Relaxed structures from a DFT study of interstitial Re in Al6Re (Cmcm)

They can include metastable forms and reference structures, such as a clean host or a free molecule. Learned potentials proposed many of the starting structures, and made any amorphous part.

A periodic cell (Al192Re33), relaxed in r2SCAN:
225
Lattice="0 -13.1459 -8.9986 0 13.1459 -8.9986 15.1801 0 8.9986" pbc="T T T"
Re -0.001 -3.016 -15.757
Al 1.359 1.345 -15.83
Al 0.067 -0.885 -14.384
Al 1.363 -3.298 -13.527
Al 5.188 0.35 -13.45
Al 2.41 0.358 -13.467
Al 1.335 3.193 -13.489
Al 3.818 -1.86 -13.379
Al 7.669 0.87 -12.575
Al 3.797 4.173 -12.618
Al 2.311 -4.908 -11.459
Al 1.278 -1.227 -11.486
Al 5.165 -4.703 -11.41
Al 6.151 -1.394 -11.404
Al 1.354 -7.948 -11.296
Re 3.774 -0.285 -11.263
Al 1.378 5.211 -11.301
Re 3.796 6.305 -11.279
Re 0.005 9.573 -11.27
Re 0.085 -3.543 -11.235
Al 8.94 -1.369 -11.23
Al 2.421 1.946 -11.168
Al 5.156 1.947 -11.159
Re 7.596 3.004 -11.226
Al 3.42 -2.719 -10.824
Al 7.584 0.832 -9.923
Al 3.79 4.182 -9.915
Al 0.006 7.447 -9.902
Al 0.057 -5.659 -9.842
Al 1.337 -9.826 -8.99
Al 2.421 -6.887 -8.964
Al 5.174 -6.899 -8.958
Al 8.885 -3.313 -9.008
Al 6.177 -3.08 -8.992
Al 2.411 -0.034 -9.025
Al 5.166 -0.032 -9.03
Al 10.08 0.048 -8.994
Al 12.733 0.008 -8.993
Al 1.316 3.317 -9.001
Al 6.27 3.328 -8.998
Al 8.928 3.255 -8.985
Al 2.466 6.58 -9.018
Al 5.126 6.571 -9.018
Al 1.333 9.861 -9.021
Al 1.389 -3.076 -8.936
Al 3.817 -4.629 -8.728
Re 3.796 -2.153 -8.438
Al 3.796 -10.832 -8.15
Al 3.795 2.372 -8.155
Al 7.668 -7.48 -8.104
Al 11.384 -4.152 -8.077
Al 15.177 -0.876 -8.086
Al 11.391 2.421 -8.068
Al 7.599 5.701 -8.09
Al 7.713 -0.812 -8.007
Al 3.797 9.009 -8.047
Al 1.347 -5.229 -6.866
Al 6.244 -5.228 -6.885
Re 3.794 -6.331 -6.793
Re 3.797 0.29 -6.753
Al 6.23 1.358 -6.754
Al 2.431 4.636 -6.793
Al 5.165 4.642 -6.767
Al 10.012 4.642 -6.752
Al 12.749 4.647 -6.755
Re 3.797 6.836 -6.767
Al 1.381 7.935 -6.76
Al 6.214 7.933 -6.768
Al 2.411 11.172 -6.801
Al 5.189 11.172 -6.801
Re 3.797 -12.921 -6.692
Re 7.598 -9.599 -6.731
Al 2.408 -8.516 -6.685
Al 5.185 -8.516 -6.679
Re 11.401 -6.299 -6.741
Al 8.983 -5.232 -6.732
Re 7.683 -3.007 -6.742
Al 10.065 -1.928 -6.733
Al 12.778 -1.923 -6.75
Re 11.414 0.281 -6.734
Al 1.362 1.359 -6.748
Al 8.985 1.377 -6.704
Al 13.816 1.352 -6.695
Re 0.004 3.558 -6.749
Re 7.586 3.56 -6.746
Al 8.955 7.925 -6.744
Al 2.197 -1.767 -6.561
Al 5.404 -1.766 -6.563
Al 3.799 -3.909 -6.058
Al 3.8 -10.656 -5.505
Al 3.793 2.453 -5.475
Al 0.03 -7.44 -5.418
Al 7.563 -7.444 -5.416
Al 11.421 -4.17 -5.39
Al 11.407 2.419 -5.383
Al 0.006 5.696 -5.413
Al 7.583 5.702 -5.406
Al 7.67 -0.914 -5.315
Al 3.791 8.872 -5.235
Al 6.266 -3.41 -4.554
Al 6.26 -9.965 -4.487
Al 8.917 -9.817 -4.477
Al 10.058 -6.595 -4.493
Al 12.713 -6.598 -4.489
Al 2.481 -6.469 -4.534
Al 5.112 -6.464 -4.537
Al 1.325 -3.404 -4.549
Al 8.946 -3.334 -4.493
Al 13.876 -3.256 -4.481
Al 12.722 -0.069 -4.496
Al 10.085 0.032 -4.482
Al 2.47 0.064 -4.487
Al 5.126 0.069 -4.488
Al 1.338 3.291 -4.497
Al 6.26 3.263 -4.497
Al 8.925 3.294 -4.489
Al 13.848 3.364 -4.48
Al 2.459 6.475 -4.539
Al 5.139 6.536 -4.512
Al 12.711 6.54 -4.493
Al 10.05 6.553 -4.488
Al 6.248 9.82 -4.537
Al 8.901 9.871 -4.486
Al 3.796 -2.436 -3.762
Al 11.393 -8.999 -3.56
Al 7.608 -5.743 -3.577
Al 15.122 -5.707 -3.585
Al 11.39 -2.436 -3.574
Al 7.596 0.892 -3.595
Al 15.075 0.922 -3.628
Al 3.806 4.127 -3.603
Al 11.371 4.149 -3.561
Al 7.611 7.42 -3.555
Al 15.159 7.408 -3.579
Al 11.369 10.715 -3.574
Al 6.212 -7.941 -2.303
Re 7.584 -3.575 -2.274
Al 1.378 -1.378 -2.295
Al 6.212 -1.381 -2.3
Al 8.955 -1.369 -2.253
Re 3.796 -0.307 -2.261
Al 6.249 5.196 -2.296
Al 10.029 -11.216 -2.244
Al 12.76 -11.226 -2.239
Al 8.965 -7.945 -2.211
Al 13.808 -7.934 -2.201
Re 11.391 -6.853 -2.241
Al 2.427 -4.655 -2.235
Al 5.164 -4.656 -2.234
Al 10.022 -4.655 -2.241
Al 12.783 -4.64 -2.245
Al 13.783 -1.391 -2.215
Re 11.379 -0.286 -2.24
Al 2.416 1.893 -2.222
Al 5.178 1.889 -2.215
Al 10.01 1.919 -2.237
Al 12.736 1.935 -2.25
Re 0 3.005 -2.236
Re 7.595 3.001 -2.235
Re 15.169 3.013 -2.231
Al 8.964 5.21 -2.199
Al 13.805 5.208 -2.207
Re 3.815 6.24 -2.202
Re 11.379 6.292 -2.239
Al 9.992 8.495 -2.242
Al 12.745 8.494 -2.242
Re 7.545 9.585 -2.247
Re 11.389 12.862 -2.239
Al 3.795 -2.482 -0.991
Al 3.795 4.044 -0.966
Al 11.388 -8.975 -0.871
Al 7.583 -5.702 -0.903
Al 11.389 -2.422 -0.889
Al 15.173 0.838 -0.94
Al 0.025 0.857 -0.907
Al 7.567 0.857 -0.903
Al 11.384 4.171 -0.871
Al 11.373 10.725 -0.893
Al 7.495 7.492 -0.839
Al 13.854 -9.906 0.016
Al 10.054 -6.563 0.004
Al 12.713 -6.523 -0.004
Al 6.26 -3.284 -0.024
Al 8.921 -3.306 -0.015
Al 13.879 -3.31 -0.006
Al 2.47 -0.083 0
Al 5.124 -0.085 -0.001
Al 10.039 0.008 0.006
Al 12.689 0.053 0.007
Al 8.919 3.241 0.019
Al 6.257 3.317 0.012
Al 13.839 3.258 0.012
Al 10.056 6.617 -0.002
Al 12.717 6.584 0.005
Al 13.85 9.844 -0.013
Al 15.11 -7.48 0.894
Al 11.387 -4.152 0.928
Al 7.597 -0.877 0.911
Al 11.379 2.422 0.931
Al 15.174 5.699 0.903
Al 15.055 -0.803 0.992
Re 7.599 -3.017 2.237
Al 6.232 1.343 2.164
Al 12.76 4.642 2.243
Re 15.174 -9.596 2.265
Re 11.375 -6.3 2.256
Al 13.788 -5.229 2.274
Re 15.089 -3.004 2.261
Al 9.996 -1.922 2.259
Al 12.706 -1.926 2.271
Re 11.36 0.283 2.265
Al 8.955 1.349 2.294
Al 13.786 1.379 2.298
Al 10.022 4.647 2.254
Al 13.819 7.928 2.255
Al 11.359 -4.172 3.615
Al 7.529 -0.881 3.607
Al 11.368 2.42 3.615
Al 15.105 -0.908 3.682
Al 13.824 -3.323 4.512
Al 10.045 -0.051 4.507
Al 12.686 0.027 4.518
Al 13.848 3.299 4.51
Al 15.178 0.899 5.399
Al 13.814 -1.367 6.749

A periodic cell (Al192Re33), relaxed in r2SCAN:
225
Lattice="0 -13.1459 -8.9986 0 13.1459 -8.9986 15.1801 0 8.9986" pbc="T T T"
Re -0.001 -3.009 -15.748
Al 1.355 1.361 -15.716
Al 1.317 -3.174 -13.482
Al 2.444 -0.049 -13.499
Al 5.104 -0.038 -13.504
Al 1.307 3.292 -13.498
Al 7.575 0.908 -12.669
Al 0.089 -5.762 -12.554
Al 3.774 4.194 -12.65
Al 3.812 -2.445 -12.528
Re 0.008 -3.582 -11.256
Al 6.2 -1.364 -11.255
Al 8.961 -1.378 -11.288
Re 3.777 -0.271 -11.254
Al 5.141 1.914 -11.336
Re 7.588 2.997 -11.257
Al 1.354 5.211 -11.267
Re 3.781 6.309 -11.288
Al 1.414 -8.011 -11.173
Al 2.427 -4.639 -11.239
Al 1.358 -1.358 -11.223
Al 2.404 1.921 -11.244
Al 5.14 -4.579 -11.008
Al 7.641 0.776 -10.017
Al 3.792 4.136 -9.979
Al 0.005 -5.708 -9.887
Al 0.001 7.438 -9.914
Al 3.777 -2.343 -9.826
Al 6.289 2.92 -9.052
Al 5.136 6.867 -9.125
Al 1.311 -9.894 -8.987
Al 2.467 -6.58 -8.975
Al 5.138 -6.646 -8.977
Al 1.319 -3.297 -8.997
Al 8.928 -3.274 -8.987
Al 6.281 -3.199 -8.967
Al 2.445 0.028 -8.999
Al 10.04 -0.013 -8.986
Al 12.693 0.009 -8.99
Al 5.127 0.1 -9.014
Al 1.311 3.258 -9.023
Al 8.88 3.347 -8.978
Al 2.478 6.543 -9.022
Al 1.307 9.838 -9.005
Al 3.794 -10.731 -8.066
Al 7.617 -7.432 -8.065
Al 3.815 -4.198 -8.132
Al 11.385 -4.152 -8.089
Al 15.156 -0.863 -8.09
Al 3.724 2.392 -8.092
Al 11.334 2.442 -8.077
Al 0.013 5.679 -8.126
Al 7.584 5.733 -8.112
Al 3.749 9.008 -8.104
Al 7.57 -0.809 -8.046
Al 5.127 4.713 -7.722
Al 2.438 4.62 -6.856
Al 1.363 -5.211 -6.756
Al 6.213 -5.199 -6.755
Al 2.414 -1.951 -6.781
Re 3.82 6.866 -6.752
Al 6.214 7.991 -6.776
Al 2.395 11.264 -6.797
Re 3.788 -12.867 -6.744
Re 7.583 -9.575 -6.739
Al 2.412 -8.5 -6.748
Al 5.155 -8.498 -6.735
Re 3.791 -6.293 -6.732
Re 11.393 -6.289 -6.744
Al 8.961 -5.201 -6.74
Re 7.593 -2.991 -6.748
Al 5.151 -1.914 -6.743
Al 10.006 -1.916 -6.747
Al 12.743 -1.915 -6.734
Re 3.758 0.26 -6.739
Re 11.351 0.298 -6.741
Al 1.349 1.342 -6.707
Al 6.158 1.339 -6.67
Al 8.909 1.437 -6.729
Al 13.776 1.377 -6.744
Re 0.025 3.568 -6.732
Re 7.412 3.612 -6.712
Al 12.721 4.645 -6.746
Al 9.932 4.661 -6.718
Al 1.377 7.913 -6.741
Al 8.944 7.945 -6.744
Al 5.161 11.224 -6.745
Al 3.699 9.102 -5.492
Al 3.782 -10.752 -5.384
Al 7.596 -7.437 -5.401
Al 11.385 -4.153 -5.406
Al 3.791 -4.142 -5.43
Al 7.578 -0.868 -5.381
Al 15.145 -0.862 -5.412
Al 11.328 2.441 -5.399
Al 4.792 4.909 -5.364
Al 7.468 5.782 -5.405
Al 3.704 2.313 -5.323
Al 6.257 -9.814 -4.498
Al 8.929 -9.85 -4.505
Al 2.45 -6.556 -4.511
Al 5.13 -6.579 -4.51
Al 10.063 -6.573 -4.502
Al 12.732 -6.545 -4.488
Al 1.321 -3.252 -4.501
Al 8.924 -3.28 -4.501
Al 13.853 -3.347 -4.505
Al 6.258 -3.236 -4.511
Al 2.445 -0.149 -4.497
Al 5.108 -0.06 -4.47
Al 10.038 -0.012 -4.495
Al 12.693 0.025 -4.498
Al 13.818 3.288 -4.504
Al 8.844 3.361 -4.485
Al 2.553 6.272 -4.489
Al 10.023 6.536 -4.496
Al 12.688 6.564 -4.5
Al 6.227 9.793 -4.486
Al 8.896 9.852 -4.493
Al 6.199 3.054 -4.365
Al 1.359 3.421 -4.444
Al 5.105 7.194 -4.323
Al 11.396 -8.979 -3.606
Al 7.587 -5.681 -3.622
Al 3.784 -2.445 -3.575
Al 11.395 -2.419 -3.597
Al 0.015 0.878 -3.615
Al 15.171 0.873 -3.602
Al 11.344 4.152 -3.567
Al 15.164 7.448 -3.605
Al 11.373 10.723 -3.591
Al 7.572 0.827 -3.522
Al 7.644 7.433 -3.501
Re 3.698 3.921 -3.436
Al 5.158 -4.623 -2.359
Al 2.4 1.916 -2.36
Al 6.081 5.078 -2.416
Al 10.017 -11.211 -2.26
Al 12.742 -11.236 -2.264
Al 8.949 -7.94 -2.269
Al 2.404 -4.648 -2.264
Al 10.023 -4.641 -2.254
Re 7.593 -3.556 -2.265
Al 13.804 -1.376 -2.262
Re 11.378 -0.284 -2.251
Re 15.154 3.006 -2.255
Al 13.792 5.21 -2.254
Al 6.203 -7.945 -2.209
Al 13.814 -7.926 -2.245
Re 11.374 -6.855 -2.246
Al 12.765 -4.666 -2.247
Al 1.352 -1.377 -2.224
Al 6.208 -1.374 -2.231
Al 8.959 -1.368 -2.234
Re 3.778 -0.311 -2.226
Al 10.01 1.916 -2.245
Al 12.737 1.924 -2.232
Al 5.085 1.971 -2.203
Re 7.629 2.986 -2.212
Al 8.908 5.23 -2.181
Re 3.794 6.337 -2.199
Re 11.373 6.294 -2.242
Al 10.015 8.506 -2.228
Al 12.745 8.491 -2.247
Re 7.588 9.598 -2.216
Re 15.16 9.575 -2.25
Re 11.368 12.864 -2.246
Al 11.375 -9 -0.924
Al 7.636 -5.691 -0.949
Al 3.787 -2.415 -0.899
Al 11.383 -2.428 -0.912
Al 7.573 0.868 -0.868
Al 15.157 0.857 -0.921
Al 11.372 4.165 -0.888
Al 11.381 10.729 -0.905
Al 3.783 4.162 -0.833
Al 7.569 7.472 -0.847
Al 13.823 -9.871 0.021
Al 10.048 -6.606 0.006
Al 12.701 -6.576 0.004
Al 6.246 -3.356 -0.012
Al 8.909 -3.261 -0.006
Al 13.84 -3.291 -0.007
Al 2.451 0.041 -0.004
Al 5.103 0.013 0.006
Al 10.051 -0.006 0.008
Al 12.71 -0.011 0.001
Al 6.265 3.331 0.003
Al 8.926 3.277 0.028
Al 13.841 3.29 0.011
Al 10.058 6.597 0.01
Al 12.715 6.558 0.005
Al 13.837 9.867 0.002
Al 15.169 -7.455 0.916
Al 11.368 -4.159 0.91
Al 7.582 -0.863 0.926
Al 15.176 -0.871 0.912
Al 11.389 2.416 0.912
Re 7.584 -2.995 2.243
Re 15.162 -3.02 2.24
Al 12.743 -1.934 2.248
Al 13.807 1.372 2.249
Al 13.81 7.94 2.228
Re 15.164 -9.584 2.258
Re 11.354 -6.295 2.253
Al 13.791 -5.217 2.262
Al 10.01 -1.923 2.259
Re 11.387 0.279 2.254
Al 6.211 1.368 2.271
Al 8.954 1.361 2.266
Al 10.023 4.649 2.252
Al 12.763 4.648 2.262
Al 15.159 5.745 3.542
Al 15.164 -7.445 3.594
Al 11.364 -4.162 3.598
Al 7.581 -0.898 3.615
Al 15.153 -0.895 3.598
Al 11.389 2.416 3.6
Al 13.835 -3.296 4.497
Al 10.051 0.009 4.498
Al 12.708 -0.009 4.505
Al 13.869 3.288 4.502
Al 13.796 -1.362 6.74
Re 15.121 2.991 6.769
Al 15.16 0.846 8.07

A periodic cell (Al192Re33), relaxed in r2SCAN:
225
Lattice="0 -13.1459 -8.9986 0 13.1459 -8.9986 15.1801 0 8.9986" pbc="T T T"
Al 1.338 1.369 -15.769
Al 1.275 -3.319 -13.527
Al 2.414 0.047 -13.517
Al 5.094 0.123 -13.455
Al 1.302 3.308 -13.516
Al 3.689 -2.372 -12.695
Al 3.796 4.157 -12.594
Al 7.561 0.622 -11.951
Al 5.955 -1.521 -11.445
Al 9.162 -1.52 -11.447
Al 1.348 -7.929 -11.257
Al 2.374 -4.664 -11.305
Al 5.13 -4.644 -11.256
Al 1.295 -1.359 -11.276
Re 3.677 -0.28 -11.267
Al 2.376 1.946 -11.278
Al 1.337 5.212 -11.265
Re 3.761 6.312 -11.279
Re 0 9.577 -11.276
Re 7.566 3.044 -11.217
Al 5.115 1.941 -11.124
Al 3.647 -2.475 -10.002
Al 3.691 4.193 -9.905
Re 7.564 -1.133 -9.57
Al 7.542 1.343 -9.281
Al 9.971 -0.21 -9.075
Al 6.185 3.613 -9.052
Al 1.306 -9.87 -9.015
Al 5.089 -6.615 -9.011
Al 2.432 -6.541 -9.024
Al 1.279 -3.335 -9.015
Al 6.194 -3.255 -8.979
Al 8.949 -3.252 -8.984
Al 5.182 -0.206 -9.017
Al 2.474 0.027 -9.001
Al 12.66 0.024 -9.005
Al 1.304 3.242 -9.008
Al 8.939 3.6 -9.045
Al 5.103 6.542 -9.023
Al 2.44 6.619 -9.029
Al 1.32 9.851 -9.017
Al 3.866 2.367 -8.171
Al 11.302 2.373 -8.168
Al 3.777 -10.731 -8.108
Al 7.569 -7.469 -8.095
Al 3.775 -4.119 -8.086
Al 11.366 -4.125 -8.071
Al 15.15 -0.864 -8.122
Al 3.792 9.002 -8.108
Al 7.564 5.816 -8.045
Al 7.946 -0.568 -7.184
Al 2.395 -8.488 -6.8
Re 3.764 -6.291 -6.783
Re 11.371 -6.3 -6.78
Al 1.331 -5.216 -6.768
Al 6.203 -5.234 -6.85
Al 8.938 -5.233 -6.842
Re 15.16 -3 -6.771
Al 2.42 -1.918 -6.78
Al 12.757 -1.895 -6.796
Re 3.814 0.274 -6.764
Re 11.274 0.256 -6.774
Al 1.368 1.364 -6.769
Al 13.756 1.353 -6.766
Re 7.544 3.62 -6.809
Al 2.396 4.649 -6.812
Al 12.732 4.647 -6.811
Re 3.765 6.858 -6.776
Al 1.349 7.941 -6.774
Al 6.181 7.97 -6.796
Al 8.943 7.966 -6.789
Al 2.405 11.228 -6.758
Re 3.775 -12.857 -6.737
Re 7.564 -9.592 -6.73
Al 5.148 -8.491 -6.708
Re 7.586 -3.002 -6.746
Al 5.11 4.664 -6.714
Al 10.006 4.661 -6.713
Al 5.148 11.24 -6.711
Al 5.21 -1.891 -6.607
Al 6.196 1.415 -6.599
Al 9.05 1.623 -6.55
Al 10.084 -2.062 -6.522
Al 3.749 2.439 -5.456
Al 3.752 -10.69 -5.434
Al 7.563 -7.459 -5.391
Al 3.69 -4.156 -5.434
Al 11.466 -4.209 -5.382
Al 15.15 -0.851 -5.437
Al 11.418 2.42 -5.426
Al 7.553 5.732 -5.408
Al 3.764 8.967 -5.415
Al 6.172 -3.636 -4.559
Al 7.541 -1.426 -4.631
Al 6.248 -9.968 -4.474
Al 8.879 -9.964 -4.477
Al 12.691 -6.651 -4.531
Al 2.443 -6.615 -4.534
Al 5.1 -6.468 -4.524
Al 10.025 -6.48 -4.52
Al 8.949 -3.645 -4.543
Al 1.315 -3.236 -4.519
Al 13.818 -3.218 -4.515
Al 2.459 -0.012 -4.525
Al 5.112 0.039 -4.474
Al 9.996 0.011 -4.482
Al 12.663 -0.031 -4.53
Al 1.309 3.306 -4.523
Al 6.221 3.323 -4.499
Al 13.826 3.311 -4.522
Al 8.901 3.384 -4.472
Al 2.434 6.565 -4.522
Al 5.1 6.597 -4.514
Al 10.022 6.569 -4.514
Al 12.692 6.56 -4.523
Al 6.234 9.79 -4.523
Al 8.89 9.795 -4.524
Al 7.568 0.987 -3.776
Al 11.434 10.767 -3.694
Al 11.329 -8.993 -3.593
Al 15.133 -5.706 -3.628
Al 3.83 -2.406 -3.619
Al 11.292 -2.402 -3.625
Al 0 0.885 -3.627
Al 15.119 0.883 -3.621
Al 3.777 4.157 -3.605
Al 11.353 4.164 -3.598
Al 15.172 7.439 -3.627
Al 7.559 -5.776 -3.506
Al 7.566 7.406 -3.536
Al 12.751 -11.204 -2.287
Al 6.175 -7.917 -2.332
Al 8.951 -7.916 -2.326
Al 13.791 -7.934 -2.256
Re 11.366 -6.837 -2.277
Al 2.405 -4.636 -2.306
Al 12.724 -4.638 -2.317
Re 15.126 -3.568 -2.277
Re 7.562 -3.512 -2.318
Al 1.364 -1.365 -2.271
Al 13.762 -1.364 -2.261
Re 11.361 -0.27 -2.253
Al 2.404 1.934 -2.267
Al 9.978 1.924 -2.251
Al 12.72 1.931 -2.268
Re 15.139 3.013 -2.27
Al 13.78 5.217 -2.255
Re 3.773 6.299 -2.265
Re 11.356 6.301 -2.262
Al 9.998 8.5 -2.262
Al 12.754 8.481 -2.311
Re 7.563 9.568 -2.257
Re 11.451 12.863 -2.274
Al 5.128 -4.63 -2.176
Al 10.001 -4.632 -2.18
Al 6.17 -1.313 -2.21
Al 8.948 -1.313 -2.21
Re 3.761 -0.269 -2.249
Al 5.146 1.926 -2.243
Re 7.562 3.023 -2.244
Al 6.195 5.217 -2.244
Al 8.928 5.224 -2.218
Al 10.013 -11.204 -2.145
Al 7.562 0.85 -0.964
Al 11.485 10.662 -1.005
Al 11.43 -8.952 -0.906
Al 15.149 -5.708 -0.943
Al 7.564 -5.601 -0.861
Al 3.762 -2.409 -0.923
Al 11.363 -2.411 -0.925
Al 15.156 0.865 -0.934
Al 3.76 4.158 -0.921
Al 11.366 4.16 -0.915
Al 15.16 7.437 -0.943
Al 7.565 7.486 -0.856
Al 13.827 -9.91 -0.008
Al 10.023 -6.607 -0.021
Al 12.686 -6.526 -0.029
Al 13.807 -3.295 -0.018
Al 6.236 -3.202 -0.011
Al 8.89 -3.204 -0.012
Al 2.439 0.019 0.002
Al 5.1 -0.003 0.012
Al 10.027 -0.002 0.01
Al 12.689 0.016 0.001
Al 6.234 3.288 0.007
Al 8.894 3.28 0.007
Al 13.823 3.275 -0.017
Al 10.043 6.542 -0.01
Al 12.7 6.601 -0.025
Al 13.851 9.806 -0.02
Al 15.152 -7.458 0.859
Al 11.335 -4.143 0.894
Al 15.167 -0.866 0.881
Al 11.353 2.412 0.891
Al 15.156 5.688 0.858
Al 7.564 -0.805 0.979
Re 15.149 -9.58 2.228
Re 11.36 -6.292 2.224
Al 13.78 -5.206 2.226
Re 7.563 -2.98 2.249
Re 15.15 -3.002 2.227
Al 12.726 -1.92 2.237
Al 6.196 1.369 2.222
Al 8.933 1.368 2.223
Al 13.794 1.365 2.23
Re 15.16 3.567 2.227
Al 12.735 4.651 2.195
Al 13.803 7.924 2.237
Al 9.982 -1.909 2.283
Re 11.354 0.286 2.259
Al 9.982 4.649 2.29
Al 15.147 -7.434 3.548
Al 15.169 5.711 3.549
Al 11.362 -4.186 3.588
Al 15.17 -0.856 3.561
Al 11.38 2.451 3.567
Al 7.563 -0.851 3.75
Al 13.854 -3.313 4.468
Al 12.716 0.036 4.474
Al 10.034 0.117 4.537
Al 13.828 3.319 4.481
Al 13.834 -1.36 6.715
Re 15.165 3.013 6.73
Al 15.153 0.865 8.058
